1. triclinic In6HgTe4 [P-1, #2], (110) surface plane, 4.0 Å slab: hybrid DFT (HSE06) calculated lowest direct band-gap energy E_dir 1.293 eV
2. tetragonal Rb2N3I [P4/mbm, #127]: MS1 calculated lowest direct band-gap energy E_dir 4.703 eV